Cr₄InAgSe₈ [F-43m] / LDA (remark: doubtful) / average DOS within approximately ±0.4 eV of the Fermi level 0.141 states/eV per atom / spin polarization around the Fermi energy 59.61 %
PdFe [R-3m], neutral vacant Fe site, 32-site supercell / PBEsol / average DOS within approximately ±0.4 eV of the Fermi level 0.975 states/eV per atom / spin polarization around the Fermi energy -61.90 % / M_tot per cell 47.81 Bohr magnetons / largest atomic spin magnetic moment 2.911 Bohr magnetons
NbHfN₂ [P3m1], neutral vacant Nb site, 36-site supercell / PBEsol (remark: doubtful: the average over energy may be far from the value at the Fermi level itself, and can even change the other way) / average DOS within approximately ±0.4 eV of the Fermi level 0.341 states/eV per atom
W₃Nb₃C₅ [Cm] / PBE / average DOS within approximately ±0.4 eV of the Fermi level 0.404 states/eV per atom
Ti₃CN₂ [P-1], F substitutional on N (site 3 of 3), 1-in-12 replacement / r²SCAN / average DOS within approximately ±0.4 eV of the Fermi level 0.346 states/eV per atom
tetragonal Fe2B [I4/mcm], neutral Fe vacancy, 24-atom cell / PBEsol / average DOS within approximately ±0.4 eV of the Fermi level 0.887 states/eV per atom / spin polarization around the Fermi energy -7.00 % / M_tot per cell 24.01 Bohr magnetons / largest atomic spin magnetic moment 2.038 Bohr magnetons
SeS [P4/mmm] / PBEsol / average DOS within approximately ±0.4 eV of the Fermi level 0.522 states/eV per atom
Sn₂SSeTe₂ [P3m1], neutral Sn antisite on the Te site (site 2 of 2), 24-site supercell / SCAN / average DOS within approximately ±0.4 eV of the Fermi level 0.409 states/eV per atom
WSnTe4 [Imma] / r2SCAN+rVV10 / average DOS within approximately ±0.4 eV of the Fermi level 0.488 states/eV per atom
VZn3 [Pm-3m] / WC / average DOS within approximately ±0.4 eV of the Fermi level 0.499 states/eV per atom
PbAg₃ [Fm-3m] / r²SCAN / average DOS within approximately ±0.4 eV of the Fermi level 0.231 states/eV per atom
Ti₂ZrHfN₄ [P-1], Mo substitutional on Ti, 1-in-8 replacement / r²SCAN / average DOS within approximately ±0.4 eV of the Fermi level 0.375 states/eV per atom
AlB2-type YB2 [P6/mmm], S substituting for B, 1 in 16 / PW91 / average DOS within approximately ±0.4 eV of the Fermi level 0.286 states/eV per atom
AlMoNbC [P-6m2], neutral vacant Nb site, 32-site supercell / LAK / average DOS within approximately ±0.4 eV of the Fermi level 0.443 states/eV per atom
Hg₃Li [P6₃/mmc], neutral vacant Hg site, 24-site supercell / r²SCAN (remark: doubtful) / average DOS within approximately ±0.4 eV of the Fermi level 0.293 states/eV per atom
TaVCa₂O₆ [P4/mmm] / PBEsol / average DOS within approximately ±0.4 eV of the Fermi level 0.256 states/eV per atom / spin polarization around the Fermi energy 55.50 % / largest atomic spin magnetic moment 1.254 Bohr magnetons
Nb₂TaN₃ [P-62m] / PBE / average DOS within approximately ±0.4 eV of the Fermi level 0.196 states/eV per atom
Zr₆CN₅ [P2/m], neutral vacant Zr site (site 1 of 4), 24-site supercell / LDA / average DOS within approximately ±0.4 eV of the Fermi level 0.233 states/eV per atom
Si₃C₂Ge [P3m1] / PBEsol / average DOS within approximately ±0.4 eV of the Fermi level 0.192 states/eV per atom
MoTaN₂ [P-3m1], neutral interstitial C atom, 36-site supercell / PBE / average DOS within approximately ±0.4 eV of the Fermi level 0.364 states/eV per atom
GaAlNP [Pmm2], neutral Al vacancy, 32-atom cell / PBE (remark: doubtful) / average DOS within approximately ±0.4 eV of the Fermi level 0.151 states/eV per atom
Zr2TiPdSi4 [Pm], Ga substituting for Si (site 2 of 4), 25% Ga / PBE / average DOS within approximately ±0.4 eV of the Fermi level 0.566 states/eV per atom
NbZr₂C₃ [Immm] / PBE / average DOS within approximately ±0.4 eV of the Fermi level 0.268 states/eV per atom / direction-averaged ω_p 5.068 eV / direction-averaged ρλ 12.75 10⁻¹⁶ Ω m² / E_mix (ref. ZrC and NbC, both Fm-3m) -12.47 meV per atom
AgCuIn4 [I422], neutral In-on-Cu antisite, 24-atom cell / PBEsol (remark: doubtful) / average DOS within approximately ±0.4 eV of the Fermi level 0.374 states/eV per atom
Ga₂PdLi [Fm-3m] / PBE / average DOS within approximately ±0.4 eV of the Fermi level 0.248 states/eV per atom
TiZrN₂ [P4/mmm], neutral interstitial O atom, 32-site supercell / LDA / average DOS within approximately ±0.4 eV of the Fermi level 0.405 states/eV per atom
HfSTe [P3m1], neutral vacant Hf site, 27-site supercell / PBE / average DOS within approximately ±0.4 eV of the Fermi level 0.271 states/eV per atom
Al [Fm-3m] / PBEsol / average DOS within approximately ±0.4 eV of the Fermi level 0.399 states/eV per atom
TiHfN₂ [Pmmn] / r2SCAN+SOC / average DOS within approximately ±0.4 eV of the Fermi level 0.323 states/eV per atom
RuNi₃GeSi [Pmn2₁] / PBEsol (remark: doubtful) / average DOS within approximately ±0.4 eV of the Fermi level 0.582 states/eV per atom
LuNi2B2C [I4/mmm], Cu substituting for Ni, 25% Cu / r²SCAN (remark: doubtful: the average over energy may be far from the value at the Fermi level itself, and can even change the other way) / average DOS within approximately ±0.4 eV of the Fermi level 0.435 states/eV per atom
Fe3Co [R-3m] / LDA / average DOS within approximately ±0.4 eV of the Fermi level 0.912 states/eV per atom / spin polarization around the Fermi energy -7.22 % / largest atomic spin magnetic moment 2.382 Bohr magnetons